Calculated properties

According to DFT-HSE06, NaBaBi (space group F-43m) has a computed smallest direct gap of 1.604 eV.

According to DFT-HSE06, LiYAuAl (space group F-43m) has a computed smallest direct gap of 1.409 eV.